First-principles data

* ZnLaCsTe3 [Cmcm, #63], temperature: 300: Boltzmann equation in PET-MAD, on a structure that the potential relaxed and DFT didn't relative coherence contribution to the lattice thermal conductivity at room temperature (BTE, machine-learned potential) 11.28 %, fraction of the scattering of heat-carrying phonons arising from four-phonon (4ph) processes at room temperature in a Boltzmann transport calculation with a machine learning interatomic potential (MLIP) 13.6 %, MFP below which phonons contribute 50% of κ_lat at room temperature (ML potential, BTE) 7.8 nm, BTE-calculated a-axis lattice thermal conductivity κL at room temperature using a machine learning potential (MLP) 1.13 W m-1 K-1, b-axis lattice thermal conductivity at room temperature (machine-learned interatomic potential, phonon BTE) 0.22 W m-1 K-1, c-axis lattice thermal conductivity at room temperature from the Boltzmann transport equation with a machine-learned potential 0.65 W m-1 K-1